First-principles data

Fe₂Ti₃O₈ [C2/m] | r2SCAN meta-GGA | mean Fe-site bond distance (CN = 5) 2.062 angstrom